tetragonal AsGe4P3 (I4mm), pressurized to 3 GPa by DFT (r2SCAN) => lattice constant a 5.018 Å, lattice constant c 11.34 Å, density 5.330 g/cm³, mean distance to the nearest neighbour 2.384 Å, shortest distance from As to its first shell of neighbours 2.450 Å, longest distance from As to its first shell of neighbours 2.561 Å
ZnHgTi2O6 (R3), +1.2% uniaxial strain along [0001] by DFT (r2SCAN) => lattice constant a 5.191 Å, lattice constant c 14.52 Å, density 6.731 g/cm³, mean distance to the nearest neighbour 1.935 Å, shortest distance from Ti to its first shell of neighbours 1.879 Å, longest distance from Ti to its first shell of neighbours 2.094 Å